DFT results

HSE06 hybrid DFT gives the (110) surface of Cu2HgGeSe2Te2 (Fmm2, no. 42) (d_slab = 8.9 Å) an IP of 5.14 eV.

GGA-PBEsol gives the (010) surface of YAsS (Pnma, no. 62) (d_slab = 7.5 Å) an IP of 4.83 eV.